With RPBE at r2SCAN's lattice, we obtain for the N_O–Sr_Hf pair in HfZrO4 (#7) (C1-symmetry defect of charge -1 at a 4-fold coordinated oxygen site, polar orthorhombic structure with alternating (001) layers of hafnium and zirconium) a bond length N-O (at the defect) of 1.531 Å. Calculations on the nearest metal to an H on metal at an O vacancy holding one H (charge +1) in amorphous In-Ga-Zn oxide (In:Ga:Zn = 1:1:2) with LAK ΔSCF on r2SCAN geometries (remark: not checked against measurements; a learned potential made the glass; some sites include a lasting rearrangement of the glass) yield a scatter (1σ) of the core-level Ga 2p binding-energy shift (over 9 sites where that is Ga) of 0.17 eV and a scatter (1σ) of the core-level Zn 2p binding-energy shift (over 12 sites where that is Zn) of 0.24 eV. With rev-vdW-DF2, we obtain for the elementary step NbCl5* → NbCl4* + Cl* on the Si termination of NbSi2(10-12) at 9.8 nm⁻² H precoverage (supercell area of 1.53 nm²) (remark: the surface itself rearranges; the layer rearranges into a higher form than its reference, and a lower one may exist) a Nb-Cl distance in the transition state (breaking bond) of 3.21 Å, a magnitude of the transition state's imaginary frequency (rigid slab) of 106 cm-1, a net Bader charge on the adsorbate in the transition state of -1.35 e and a zero-point correction to the forward barrier of -0.01 eV. With rev-vdW-DF2 on r2SCAN+rVV10 geometries, we obtain for the reaction Si-O + HBr → Si-Br + H-O of one molecule with one Si-O bond in a-Si4O5N2 (3 typical bonds, averaged) (remark: barely checked against measurements; a learned potential made the glass; probably about 0.2 eV too low, to judge by coupled cluster on molecules; at some sites the attacked bond doesn't fully break) a transition-state energy (relative to the free gas and the empty glass) of 2.19 eV and an activation barrier (from the molecule's lowest state beside the bond) of 0.76 eV. Calculations on the aqueous conversion of [RuO2(C4H4O6)(H2O)] (trigonal bipyramidal, triplet, ligand bound by 1 alcohol O and 1 carboxyl O, protonated at alcohol O and carboxyl O) to [RuO(C4H5O6)(OH)3] (square pyramidal, singlet, ligand bound by 1 alcohol O, protonated at alcohol O and carboxyl O ×2) (balanced by liquid water; ligand, in any protonation state: L-tartrate) with LC-ωPBE-D3(BJ)/SMD//B3LYP-D4 with no outer waters (remark: not checked against measurements) yield a standard Gibbs energy change at 25 °C of 27.0 kJ/mol. With PBE0-D3(BJ)//ωB97X-D3(BJ), we obtain for the initial complex formed between Ga(CH3)3 and CH3CH2OH in the gas phase before protolytic cleavage to Ga(CH3CH2O)(CH3)2 and CH4 (multiplicity: singlet) (remark: not checked against measurements) an enthalpy at 298 K relative to the separated reactants of -49.4 kJ/mol. With HSE06 ΔSCF on r2SCAN+rVV10 geometries, we obtain for an O atom (bonded to Mo, and to Zn of the surface; one of 2 alike) of intact adsorbed MoO2Cl2 on fluorinated wurtzite ZnO(10-10), with 11.9 F per nm² (coverage 0.75 per nm²) (remark: not checked against measurements; the surface is metastable, as it has a lower form; partly dissociated, with a bond stretched by over 18%; at best metastable, as a reacted form is lower; a bond of the surface opens) a core-level O 1s binding-energy shift (relative to O bonded to Mo in gaseous MoO2Cl2) of -0.68 eV. Calculations on a single C atom inserted into amorphous Ti47N33O20 (in a single cell, at the most stable site, nearest Ti atoms at 2.07, 2.21, 2.26, 2.27, 2.31, 2.62 Å, bare DFT energy without ZPE) with PBEsol on rescaled r2SCAN geometries (remark: not checked against measurements; a site's energy may be too low, if the glass itself settled; a most stable site has a host atom moved to another place, and a lower one may have been missed; a learned potential made the glass) yield a solution energy at the most stable site (per atom, from diamond) of -0.87 eV.